Computed values

| compound | system | functional | remark | (0/-2) charge transition level above the VBM of GaAs [eV] |
|---|---|---|---|---|
| an As dangling bond (backed by three Ga) with O in place of the As near the interface of HfO2 on GaAs(110) | 1.1 Å into the GaAs from interface 2, the lower (110) face of GaAs against HfO2 | HSE06 | one site in one model; the defect moves or rebonds away from this site; includes a wider rearrangement of the stack; this method missed its lab check | 0.64 |